free-standing (001) slab of polar orthorhombic (Pca21) Hf0.5Zr0.5O2 with 6 cation layers, polar axis c, Hf and Zr in alternate planes, 1×2 cell, with 2 × (OH⁻ added on the positive face and H⁺ added on the negative face), doped with 2 Sm for Hf and 1 O vacancy per 53 Å² cell, dopants in the middle layers by r²SCAN+rVV10 (remark: not checked against measurements; the doped film is only metastable) → mean effective coordination number (ECoN) of Sm 5.9, avg. bond length (Sm) 2.307 Å, average Bader effective charge of Sm 2.12 e, shortest interatomic distance d(Sm–Sm) 3.51 Å, minimum distance between Sm and the oxygen vacancy 1.85 Å, mean Δ(bond vector) far from dopants 0.15 Å